Mo dopant on the Si sublattice at the C core of the 90° Shockley partial on the basal plane in SiC in P6₃mc, #186 (4H polytype, Burgers vector 1/3⟨1-100⟩, line along ⟨11-20⟩, glide plane (0001), core structure: glide set, with the double-period reconstruction, one defect per 12.3 Å of line) was studied in HSE06 on r²SCAN geometries (remark: the same calculation in r2SCAN missed its lab check in Si), where its defect–dislocation binding energy for q = 0, positive for attraction equals 1.43 eV and its defect–dislocation binding energy for q = +1, positive for attraction equals 1.23 eV.
Substitutional Cd on the Si site at a perfect 60° dislocation in Si in Fd3̄m, #227 (Burgers vector 1/2⟨110⟩, line along ⟨110⟩, glide plane (111), core structure: glide set, with a 5/7 ring and its core atoms paired along the line, one defect per 15.4 Å of line) was studied in DFT-r2SCAN (remark: this method missed its lab check), where its dislocation binding energy for a Fermi level 0.21 eV above the valence band maximum, positive if attractive equals 1.39 eV and its dislocation binding energy for a Fermi level 0.34 eV above the valence band maximum, positive if attractive equals 1.49 eV.
Within DFT-r2SCAN, C_As at the As core of the Frank partial bounding an intrinsic stacking fault in GaAs in F4̄3m, #216 (1/3⟨111⟩ partial dislocation, line along ⟨110⟩, fault in the (111) plane, core configuration of lowest energy found, periodic images of the defect 16.0 Å apart along the line) (remark: this method missed its lab check in Si; includes the potential of a charged line, which depends on the cell) is found to have a dislocation binding energy for a Fermi level 0.09 eV above the valence band maximum, positive if attractive of 1.08 eV and a dislocation binding energy for a Fermi level 0.85 eV above the valence band maximum, positive if attractive of 0.55 eV.
Substitutional In on the Ge site at the 90° Shockley partial dislocation in Ge in Fd3̄m, #227 (Burgers vector 1/6⟨112⟩, line along ⟨110⟩, glide plane (111), core structure: glide set, with the double-period reconstruction, one defect per 16.1 Å of line) was studied in HSE06 on r²SCAN geometries (remark: the same calculation in r2SCAN missed its lab check in Si; an electronic state is unsure), where its defect–dislocation binding energy for q = -1, positive for attraction equals 0.63 eV.